clean TiN(100) surface, tricarbonyl(trimethylenemethane)ruthenium adsorbed on a full inhibitor layer of butylsilane (bound by SiH3(nBu) → SiC4H11* + ½ H2; 5.6 per nm²), 1.78 nm² cell / rev-vdW-DF2//r2SCAN+rVV10 (remark: not checked against measurements; its electronic state is in doubt) / adsorption energy of the intact molecule, negative when bound: -0.26 eV
bare (110) face of tungsten, reaction Hf(NMe2)4 → C8H23HfN4* + H* (by C-H scission; Hf(NMe2)4 = tetrakis(dimethylamido)hafnium) at a full inhibitor layer of (dimethylamino)dimethyl(3,3,3-trifluoropropyl)silane (bound by SiMe2(C2H4CF3)(NMe2) → SiC6H13NF3* + CH3*; 1.3 per nm²), less one molecule per cell,, 1.48 nm² cell, gas at 10 Pa / transition-state theory on optB88-vdW//r2SCAN+rVV10 (remark: not checked against measurements; with estimated vibrations) / base-10 logarithm of the per-site net rate in s⁻¹ at 150 °C, assuming no competing reactions: 4.1 / base-10 logarithm of the per-site net rate in s⁻¹ at 250 °C, assuming no competing reactions: 4.1 / base-10 logarithm of the per-site net rate in s⁻¹ at 350 °C, assuming no competing reactions: 4.0
disordered RuO2 adlayer on Ru(0001) with surface OH coverage of 3.8 per nm² (model of native RuOx on Ru), inhibitor layer of butylphosphonic acid (bound by BuPO3H2 + OH* → PC4H10O3* + H2O), 1.57 nm² cell / optB88-vdW//r2SCAN+rVV10 (remark: r2SCAN+rVV10 missed its lab check on layers' densities and losses; its electronic state is in doubt; one patch of a glass that a learned potential made; sensitive to the site) / differential reaction energy per molecule between coverages of 0 and 0.6 nm⁻²: -1.79 eV
a-Al2O3 (7.2 OH/nm²), reaction SiMe2Cl2 → SiMe2Cl* + Cl* (with one of the surface's OH pulled off it and onto the Si in the product's settled form, so that the unit has no bond to the surface; SiMe2Cl2 = dichlorodimethylsilane), 1.11 nm² cell / r2SCAN+rVV10 (remark: this method missed its lab check on barriers; a lower path may exist; one patch of a glass that a learned potential made; the slab has a lower form) / activation energy from the adsorbed state: 1.22 eV / saddle-point energy relative to the isolated reactants: 0.28 eV
bare Co(0001), reaction C4H7O* → C3H7* + CO* at a full inhibitor layer of butanal (bound by butanal → C4H7O* + ½ H2; 6.1 per nm²), 1.47 nm² cell / RPBE//r2SCAN+rVV10 (remark: r2SCAN+rVV10 missed its lab check on layers' densities and losses; the products may lie far above their lowest places) / reaction energy to the adsorbed products: 0.52 eV
amorphous Si3N4 surface with 4.3 NH2 nm⁻² and 4.3 NH nm⁻², reaction N-H* + Ru(EtCp)(NC4H4) → N-Ru(NC4H4)* + EtCpH (Ru(EtCp)(NC4H4) = (ethylcyclopentadienyl)(pyrrolyl)ruthenium), 1.16 nm² cell, gas at 10 Pa / transition-state theory on r2SCAN+rVV10 (remark: this method missed its lab check on sticking probabilities; a structure isn't fully relaxed; its edge-sharing tetrahedra may be unusually reactive; one patch of a glass that a learned potential made; the product can fall back, so it assumes a further step that takes 1 s; the slab has a lower form) / base-10 logarithm of the per-site net rate in s⁻¹ at 350 °C, assuming no competing reactions: -20.0 / base-10 logarithm of the per-site net rate in s⁻¹ at 450 °C, assuming no competing reactions: -16.7
amorphous MoO3 with 4.1 × 10¹⁴ OH/cm² (model of Mo native oxide), bis(ethylcyclopentadienyl)ruthenium adsorbed on a full inhibitor layer of butanethiol (bound by BuSH + OH* → C4H9S* + H2O; 4.1 per nm²), less one molecule per cell,, 1.46 nm² cell / optB88-vdW//r2SCAN+rVV10 (remark: not checked against measurements; one patch of a glass that a learned potential made) / adsorption energy of the intact molecule, negative when bound: -1.38 eV
a-SiO2 (4.1 OH/nm²), reaction [C6H6O3P]* + Ru(tmm)(CO)3 → [C6H6O3P]Ru(tmm)(CO)2* + CO (Ru(tmm)(CO)3 = tricarbonyl(trimethylenemethane)ruthenium) at a full inhibitor layer of phenylphosphonic acid (bound by PhPO3H2 + OH* → PC6H6O3* + H2O; 3.4 per nm²), 1.45 nm² cell, gas at 10 Pa / transition-state theory on r2SCAN+rVV10 (remark: not checked against measurements; an unconfirmed saddle; one patch of a glass that a learned potential made; the slab has a lower form; with estimated vibrations) / base-10 logarithm of the per-site net rate in s⁻¹ at 150 °C, assuming no competing reactions: -17.6 / base-10 logarithm of the per-site net rate in s⁻¹ at 250 °C, assuming no competing reactions: -14.6 / base-10 logarithm of the per-site net rate in s⁻¹ at 350 °C, assuming no competing reactions: -12.5
(001)-oriented monoclinic HfO2 with an aminated surface of 3.8 NH2 bridges and 3.8 OH bridges per nm², HfCl4 adsorbed, 1.06 nm² cell / transition-state theory on rev-vdW-DF2//r2SCAN+rVV10 (remark: not checked against measurements; the slab has a lower form) / Arrhenius activation energy Ea,des for desorption of the intact molecule, T = 250 °C: 1.84 eV / common logarithm of k_des in s⁻¹ for the molecularly adsorbed species leaving intact at 150 °C: -4.5 / common logarithm of k_des in s⁻¹ for the molecularly adsorbed species leaving intact at 250 °C: -0.3 / common logarithm of k_des in s⁻¹ for the molecularly adsorbed species leaving intact at 350 °C: 2.5 / common logarithm of k_des in s⁻¹ for the molecularly adsorbed species leaving intact at 450 °C: 4.6
bare Cu(111), reaction SiH3(NSi2H6) → SiH3* + NSi2H6* at a full inhibitor layer of aniline (bound by aniline → C6H6N* + ½ H2; 5.4 per nm²), 1.48 nm² cell, gas at 10 Pa / transition-state theory on r2SCAN+rVV10 (remark: not checked against measurements; from a constrained structure, not a true saddle; the top may be a constrained point on the way into the layer; with estimated vibrations) / log10(A / s⁻¹) for the reaction from the adsorbed state at 250 °C: 12.1 / log10 of the rate constant from the adsorbed state in s⁻¹ at 250 °C: -33.4
hydroxylated monoclinic ZrO2(-111), with 4.5 bridging OH per nm², MoCl5 adsorbed on a full inhibitor layer of trimethoxy(propyl)silane (bound by Si(nPr)(OMe)3 + H* → SiC5H13O2* + CH4O; 2.3 per nm²), less one molecule per cell,, 1.33 nm² cell / transition-state theory on HSE06-D3(BJ)//r2SCAN+rVV10 (remark: not checked against measurements; with estimated vibrations) / Arrhenius activation energy Ea,des for desorption of the intact molecule, T = 400 °C: 1.76 eV / common logarithm of k_des in s⁻¹ for the molecularly adsorbed species leaving intact at 250 °C: 0.7 / common logarithm of k_des in s⁻¹ for the molecularly adsorbed species leaving intact at 400 °C: 4.6 / common logarithm of k_des in s⁻¹ for the molecularly adsorbed species leaving intact at 550 °C: 7.0
bare Pt(111), reaction Hf(NMe2)4 → Hf(NMe2)3* + NMe2* (Hf(NMe2)4 = tetrakis(dimethylamido)hafnium) at a full inhibitor layer of acetic acid (bound by AcOH → C2H3O2* + ½ H2; 7.2 per nm²), 1.67 nm² cell / rev-vdW-DF2//r2SCAN+rVV10 (remark: not checked against measurements; a surface atom is drawn up, over an unknown barrier; from a constrained structure, not a true saddle; the inhibitors move aside, over an unknown barrier) / saddle-point energy relative to the isolated reactants: 2.02 eV / activation energy from the adsorbed state: 2.48 eV / inhibitor-induced shift in transition-state energy (inhibited minus uninhibited surface, each at its best site): 4.58 eV
wurtzite CoO(0001) with 5.7 bridging OH per nm² (a model of cobalt's native oxide), carrying the product of Mo(CO)6 → Mo(CO)5* + CO, reaction Mo(CO)5* + H2 → Mo(CO)5(H2) (which leaves the surface), 1.40 nm² cell / optB88-vdW//r2SCAN+rVV10 (remark: not checked against measurements; this method nearly closes the oxide's gap) / activation energy from the adsorbed state: 0.77 eV / saddle-point energy relative to the isolated reactants: 0.66 eV / ΔE, separated reactants → adsorbed products: 0.31 eV / reaction energy between isolated reactants and isolated products: 0.87 eV / desorption energy of the gaseous by-product: 0.56 eV
bare Ru(0001), reaction CH3O3S* → CH3O2S* + O* at a full inhibitor layer of methanesulfonic acid (bound by MeSO3H → CH3SO3* + ½ H2; 5.7 per nm²), 1.57 nm² cell / transition-state theory on optB88-vdW//r2SCAN+rVV10 (remark: r2SCAN+rVV10 missed its lab check on layers' densities and losses; faster ways of decomposing weren't searched; the product can fall back, so it assumes a further step that takes 1 s; the products may lie far above their lowest places; with estimated vibrations) / base-10 logarithm of the per-site net rate in s⁻¹ at 150 °C, assuming no competing reactions: -10.2 / base-10 logarithm of the per-site net rate in s⁻¹ at 250 °C, assuming no competing reactions: -8.0 / base-10 logarithm of the per-site net rate in s⁻¹ at 350 °C, assuming no competing reactions: -6.4 / base-10 logarithm of the per-site net rate in s⁻¹ at 450 °C, assuming no competing reactions: -5.3
distorted cubic TaN(100), bare, reaction Si(nPr)(OMe)3 → C6H15O3Si* + H* (by C-H scission, on the surface's metal atoms; Si(nPr)(OMe)3 = trimethoxy(propyl)silane), 1.54 nm² cell, gas at 10 Pa / transition-state theory on rev-vdW-DF2//r2SCAN+rVV10 (remark: this method missed its lab check on sticking probabilities; a structure isn't fully relaxed; its electronic state is in doubt; the ideal slab's distortion is peculiar to this cell) / Arrhenius activation energy for reaction from the adsorbed state (250 °C): 1.12 eV / log10 of the rate constant from the adsorbed state in s⁻¹ at 250 °C: 0.9 / lg(k_rev/s⁻¹), T = 250 °C: -0.2 / log10 of the fraction of impinging molecules that react at 250 °C: 0.0
amorphous Ta2O5 with 4.7 OH per nm², carrying the product of Mo(cht)(CO)3 → Mo(cht)(CO)2* + CO, reaction Mo(cht)(CO)2* + H2 → Mo(cht)(CO)(H2)* + CO, 1.27 nm² cell / r2SCAN+rVV10 (remark: not checked against measurements; one patch of a glass that a learned potential made; the slab has a lower form) / ΔE, separated reactants → adsorbed products: 1.01 eV / reaction energy between isolated reactants and isolated products: 1.49 eV / desorption energy of the gaseous by-product: 0.48 eV
amorphous TiO2 with 4.1 OH per nm², carrying the product of O-H* + Mo(MeCp)(CO)2(NO) → O-Mo(CO)2(NO)* + MeCpH, H2 adsorbed, 1.46 nm² cell, gas at 10 Pa / transition-state theory on r2SCAN+rVV10 (remark: not checked against measurements; one patch of a glass that a learned potential made; with estimated vibrations) / base-10 logarithm of the equilibrium fractional coverage of the intact adsorbate at 250 °C, without reactions: -9.3
Si(100)-(2×1) with one Si–NH2 and one Si–H per dimer and all Si–NH2 sites along the same edge of the row, reaction [C4H9S]* + HfCl4 → Cl* + [C4H9S]HfCl3 at a full inhibitor layer of butanethiol (bound by BuSH + NH2* → C4H9S* + NH3; 3.4 per nm²), less one molecule per cell,, 1.18 nm² cell / HSE06-D3(BJ)//r2SCAN+rVV10 (remark: not checked against measurements; an unconfirmed saddle) / saddle-point energy relative to the isolated reactants: -0.34 eV / activation energy from the adsorbed state: 1.34 eV
Si0.5Ge0.5(100)-(2×1) with the dangling bond of each dimer atom saturated by one H, reaction MoCl5 → MoCl4* + Cl* (opening one of the surface's Si-Ge bonds), 1.22 nm² cell / HSE06-D3(BJ)//r2SCAN+rVV10 (remark: not checked against measurements; one random arrangement of the alloy; other bonds change too) / reaction energy to the adsorbed products relative to the separated reactants (annealed surface): -1.76 eV
bare (110) face of molybdenum, reaction [C4H9S]* + Si(OH)(OtBu)3 → OH* + [C4H9S]Si(OtBu)3 (Si(OH)(OtBu)3 = tris(tert-butoxy)(hydroxy)silane) at a full inhibitor layer of butanethiol (bound by BuSH → C4H9S* + ½ H2; 5.9 per nm²), 1.54 nm² cell / r2SCAN+rVV10 (remark: not checked against measurements; a surface atom is drawn up, over an unknown barrier; an inhibitor lifts off the surface, over an unknown barrier; from a constrained structure, not a true saddle) / saddle-point energy relative to the isolated reactants: 8.52 eV / activation energy from the adsorbed state: 9.17 eV